First-principles data

Calculations on Sr3Rh8B6 (#69) with r²SCAN yield a formation energy from the elements of -0.6 eV per atom.
With r²SCAN, we obtain for Dy4Hg (#166) (elements: metals) a minimum swap energy ΔE_swap over pairs of unlike atoms of -1.06 eV.